Crystal	Space group	System	Functional	Result
Ni7PdSi8	P-1	(-111) surface, ending in Ni2Si2 over Ni2Si2 and 2 Si	r2SCAN meta-GGA	displacement of surface nickel atoms away from the middle of the slab -0.29 Å
cubic Y₂O₃	-	(201) slab, outermost layer O, subsurface Y, YO₂, 2 O and O	r2SCAN meta-GGA	displacement of surface oxygen atoms away from the middle of the slab -0.09 Å
211 MAX phase Ta₂AlC	-	(101̄0) slab, outermost layer a half-occupied layer of C, subsurface Ta₂Al	r2SCAN meta-GGA	displacement of surface carbon atoms away from the middle of the slab -0.09 Å
monoclinic Co2 Ge4 Y3	C2/m	(100) slab, outermost layer a half-occupied layer of Y, subsurface Ge	r2SCAN meta-GGA	displacement of surface yttrium atoms away from the middle of the slab -0.31 Å
orthorhombic Au1 Ba1	Pnma	(001) slab, outermost layer Au1 Ba1, subsurface Au1 Ba1	r2SCAN meta-GGA	displacement of surface barium atoms away from the middle of the slab 0.00 Å; displacement of surface gold atoms away from the middle of the slab -0.28 Å
PdTe2	P-3m1	(10-10) surface, ending in Te over Pd	r²SCAN+rVV10	displacement of surface tellurium atoms away from the middle of the slab -0.02 Å
La3Pt4Ga2	C2/m	(010) surface, ending in La3Pt4Ga2 over La3Pt4Ga2	r2SCAN meta-GGA	displacement of surface gallium atoms away from the middle of the slab 0.11 Å
cubic Ga12 Mn1	Im3̄m	(110) slab, outermost layer a half-occupied layer of Ga, subsurface 4 Ga	r2SCAN meta-GGA	displacement of surface gallium atoms away from the middle of the slab -0.76 Å